With binary-encounter-Bethe (BEB) theory on G0W0 levels//ωB97X-D3(BJ), we obtain for gaseous ReOCl2 (name: dichlorooxorhenium) (remark: not checked against measurements) a peak total electron-impact ionization cross section of 13.2 Å² and an electron energy at the peak of the ionization cross section of 74 eV.
With PBEsol, we obtain for the band of the antisymmetric deformation of CH3 bonded to Ga (mixed with the antisymmetric deformation of CH3 bonded to Ir; 4 modes per cell) at the reacting site after the step GaMe3 → GaMe2* + Me* on bare Ir(111) (1.0 nm² cell) (remark: not checked against measurements; the product may have lower forms) an infrared intensity (per cell, field normal to the surface) of 0.2 km/mol.
With r2SCAN, we obtain for polar orthorhombic Hf0.75Zr0.25O2 (space group 29) with cation-site Sr at 6.25% and compensating O vacancies on 3.12% of the O sublattice (stress-free, single Hf23Zr7Sr2O62 special quasirandom structure, collective polarization reversal through the Pbcm intermediate with oxygen crossing the cation planes) (remark: not checked against measurements) a switching barrier of 144.2 meV per formula unit, an energy of the reversed state relative to the start, with the dopants left in place of -3.4 meV per formula unit and a spontaneous polarization (half the charge switched along c) of 63.8 μC/cm².
With LAK on r2SCAN geometries, we obtain for ZnSe (F-43m) with 6.25% of the Se atoms replaced by Br (1.4×10²¹ cm⁻³) (neutral dopants in a periodic supercell, undoped r2SCAN lattice parameters, without SOC) (remark: the same calculation in HSE06 missed its lab check; the sampled k-points may miss some valleys) a Fermi level above the valence band edge of 3.545 eV, a rise of the absorption edge of 1.368 eV, an optical effective mass of the electrons of 0.420 m_e and a unscreened plasma energy of 2.12 eV.
Calculations on Si(Al) in alpha-aluminum oxide [R-3c] (spin state with total moment 0 μB for defect charge -1 and 1 μB for defect charge -2) with HSE06 (remark: it has rearranged away from the named sites; from an extrapolated curve; such barriers missed their lab check, and real ones can be far lower) yield a classical capture barrier from the configuration-coordinate curves (electron capture at charge -1) of 0.53 eV and a Marcus capture barrier (electron capture at charge -1) of 0.45 eV.
Calculations on the reaction Rh(EtCp)(CO)2* → Rh(EtCp)(CO)* + CO* on Rh(111) precovered with 1.3 (EtCp) per nm² (1.57 nm² of surface per periodic cell) with RPBE//rev-vdW-DF2 yield an activation barrier from the adsorbed reactant of 0.18 eV and an energy of the transition state relative to the gas-phase reactant of -0.80 eV.
Calculations on Cu(acac) + NH3 → CuH(acac)(NH2) (oxidative addition, gas phase) (acac: acetylacetonate) with r2SCAN-D4 on a saddle from the learned potential OrbMol-v2 (remark: not checked against measurements; DFT didn't confirm this saddle) yield a transition-state electronic energy relative to the separated reactants (singlet path) of 20.7 kJ/mol.
Calculations on vacancy-assisted Mo migration in hexagonal vanadium mononitride (VN) [P-6m2] (substituting for V, as a complex with a vacant V site) with optB86b-vdW on r2SCAN geometries (remark: not checked against measurements; activation energies built on it missed their lab check) yield a migration barrier (along [001]) of 3.06 eV, a upper bound on the migration barrier (in all three dimensions) of 3.76 eV and a top of the highest hop in which the guest moves (above the lowest guest-vacancy pair) of 3.06 eV.